{"compound": "Sr3Ni2In3(010) surface", "space_group": "Cmcm, no. 63", "system": "slab: large", "method": "the study of adsorption in BEEF-vdW (on RPBE's structures)", "standard deviation of the hydrogen adsorption energy over the BEEF-vdW ensemble [eV]": 0.07}
{"compound": "Fe4CoAl5(105) surface", "space_group": "P4/mmm, no. 123", "method": "the study of adsorption in BEEF-vdW (on RPBE's structures)", "standard deviation of the hydrogen adsorption energy over the BEEF-vdW ensemble [eV]": 0.05, "standard deviation of the sulfur adsorption energy over the BEEF-vdW ensemble [eV]": 0.15, "BEEF-vdW error estimate for the adsorption energy of hydrogen relative to that of sulfur [eV]": 0.12}
{"compound": "Au3Sb(001) surface", "space_group": "Pmmn, no. 59", "method": "the study of adsorption in BEEF-vdW (on RPBE's structures)", "standard deviation of the hydrogen adsorption energy over the BEEF-vdW ensemble [eV]": 0.22, "BEEF-vdW ensemble spread in ΔE_ads(OOH) [eV]": 0.29, "σ_BEEF-vdW(ΔE_ads(H) − ΔE_ads(OOH)) [eV]": 0.43}
{"compound": "Ni2PdSi4", "space_group": "R-3m", "system": "(10-11) surface", "method": "the study of adsorption in BEEF-vdW (on RPBE's structures)", "standard deviation of the hydrogen adsorption energy over the BEEF-vdW ensemble [eV]": 0.11, "BEEF-vdW ensemble spread in ΔE_ads(CO) [eV]": 0.16, "σ_BEEF-vdW(ΔE_ads(H) − ΔE_ads(CO)) [eV]": 0.22}
{"compound": "hcp Y", "space_group": "P63/mmc", "system": "(0001) surface", "method": "the study of adsorption in BEEF-vdW (on RPBE's structures)", "standard deviation of the hydrogen adsorption energy over the BEEF-vdW ensemble [eV]": 0.13, "BEEF-vdW ensemble spread in ΔE_ads(CO) [eV]": 0.36, "σ_BEEF-vdW(ΔE_ads(H) − ΔE_ads(CO)) [eV]": 0.29}
{"compound": "CrB-type TaB(111) surface", "method": "the study of adsorption in BEEF-vdW (on RPBE's structures)", "standard deviation of the hydrogen adsorption energy over the BEEF-vdW ensemble [eV]": 0.11}
{"compound": "Hf2N(111) surface", "space_group": "P4_2/mnm, no. 136", "method": "the study of adsorption in BEEF-vdW (on RPBE's structures)", "standard deviation of the hydrogen adsorption energy over the BEEF-vdW ensemble [eV]": 0.07}
{"compound": "V3GeN(130) surface", "space_group": "Cmcm, no. 63", "method": "the study of adsorption in BEEF-vdW (on RPBE's structures)", "standard deviation of the hydrogen adsorption energy over the BEEF-vdW ensemble [eV]": 0.07}
{"compound": "monoclinic Nb6C5(010) surface", "space_group": "C2/m, no. 12", "method": "the study of adsorption in BEEF-vdW (on RPBE's structures)", "standard deviation of the hydrogen adsorption energy over the BEEF-vdW ensemble [eV]": 0.07, "BEEF-vdW ensemble spread in ΔE_ads(OH) [eV]": 0.27, "σ_BEEF-vdW(ΔE_ads(H) − ΔE_ads(OH)) [eV]": 0.23}
{"compound": "MgNiSi2", "space_group": "P21/m", "system": "(100) surface", "method": "the study of adsorption in BEEF-vdW (on RPBE's structures)", "standard deviation of the hydrogen adsorption energy over the BEEF-vdW ensemble [eV]": 0.07, "BEEF-vdW ensemble spread in ΔE_ads(CO) [eV]": 0.11, "σ_BEEF-vdW(ΔE_ads(H) − ΔE_ads(CO)) [eV]": 0.09}
{"compound": "Th2Pd2Au(201) surface", "space_group": "P4/mbm, no. 127", "method": "the study of adsorption in BEEF-vdW (on RPBE's structures)", "standard deviation of the hydrogen adsorption energy over the BEEF-vdW ensemble [eV]": 0.14, "BEEF-vdW ensemble spread in ΔE_ads(CO) [eV]": 0.25, "σ_BEEF-vdW(ΔE_ads(H) − ΔE_ads(CO)) [eV]": 0.20}
{"compound": "Pt8Cd(301) surface", "space_group": "I4/mmm, no. 139", "method": "the study of adsorption in BEEF-vdW (on RPBE's structures)", "standard deviation of the hydrogen adsorption energy over the BEEF-vdW ensemble [eV]": 0.09, "standard deviation of the sulfur adsorption energy over the BEEF-vdW ensemble [eV]": 0.28, "BEEF-vdW error estimate for the adsorption energy of hydrogen relative to that of sulfur [eV]": 0.22}
{"compound": "TaMo2Be2(110) surface", "space_group": "P4/mbm, no. 127", "method": "the study of adsorption in BEEF-vdW (on RPBE's structures)", "standard deviation of the hydrogen adsorption energy over the BEEF-vdW ensemble [eV]": 0.06}
{"compound": "Ru3Ir5", "space_group": "I-4m2", "system": "(114) surface", "method": "the study of adsorption in BEEF-vdW (on RPBE's structures)", "standard deviation of the hydrogen adsorption energy over the BEEF-vdW ensemble [eV]": 0.07, "standard deviation of the sulfur adsorption energy over the BEEF-vdW ensemble [eV]": 0.18, "BEEF-vdW error estimate for the adsorption energy of hydrogen relative to that of sulfur [eV]": 0.15}
{"compound": "MoPt3(111) surface", "space_group": "Pm-3m, no. 221", "method": "the study of adsorption in BEEF-vdW (on RPBE's structures)", "standard deviation of the hydrogen adsorption energy over the BEEF-vdW ensemble [eV]": 0.13, "standard deviation of the oxygen adsorption energy over the BEEF-vdW ensemble [eV]": 0.27, "BEEF-vdW error estimate for the adsorption energy of hydrogen relative to that of oxygen [eV]": 0.38}
{"compound": "Hf3Ni4As4", "space_group": "Pm", "system": "(100) surface", "method": "the study of adsorption in BEEF-vdW (on RPBE's structures)", "standard deviation of the hydrogen adsorption energy over the BEEF-vdW ensemble [eV]": 0.12, "standard deviation of the chlorine adsorption energy over the BEEF-vdW ensemble [eV]": 0.14, "BEEF-vdW error estimate for the adsorption energy of hydrogen relative to that of chlorine [eV]": 0.07}